Simulation summary

Q: What does rev-vdW-DF2//r²SCAN+rVV10 give for a neutral Se atom on As's site in clean GaAs (111)A substrate with the (2×2) surface structure (1.66 nm² slab cell) (remark: r2SCAN+rVV10 missed its lab check; includes a rearrangement of the surface; may include the trapping of the dopant's carrier)?
A: The segregation energy from the sixth atomic layer to the second atomic layer (a fourfold site) (negative if favourable) is -0.11 eV.

Task: estimate the HSE06-D3(BJ)//r²SCAN+rVV10 result for a neutral As atom on P's site in clean InP (111)A substrate with the (2×2) surface structure (1.80 nm² slab cell) (remark: r2SCAN+rVV10 missed its lab check).
Answer: segregation energy from the sixth atomic layer to the second atomic layer (a fourfold site) (negative if favourable) -0.08 eV, segregation energy from the sixth atomic layer to the second atomic layer (a threefold site) (negative if favourable) -0.22 eV and segregation energy from the sixth atomic layer to the fourth atomic layer (negative if favourable) -0.03 eV

Q: What does RPBE//r²SCAN+rVV10 give for a neutral Sn atom on Ga's site in bare GaAs(001)-β2(2×4) (2.55 nm² slab cell) (remark: r2SCAN+rVV10 missed its lab check; the reference has a trapped carrier, so it depends on that one's depth)?
A: The segregation energy from the sixth atomic layer to the second atomic layer (a fourfold site) (negative if favourable) is -0.43 eV, the segregation energy from the sixth atomic layer to the second atomic layer (a threefold site) (negative if favourable) is -0.72 eV and the segregation energy from the sixth atomic layer to the fourth atomic layer (negative if favourable) is -0.31 eV.